Computed values

amorphous InZnO_x (In/Zn = 1/2), O atom (bonded to 1 In and 3 Zn; 3.32 Å from the defect) at an O vacancy with one H 2.6 Å away (charge -1; as H on metal; the missing O was bonded to 2 In and 1 Zn; the metals nearest to the vacant site are Zn at 1.7 Å, In at 1.7 Å, In at 1.9 Å, In at 3.2 Å and Zn at 3.7 Å) by r²SCAN (remark: such values missed their lab check; a learned potential made the glass; metals trap two of the electrons, and in HSE06 such forms are almost never as stable as charge +1) -> quadrupole coupling C_Q of ¹⁷O -2.89 MHz, field-gradient asymmetry η 0.54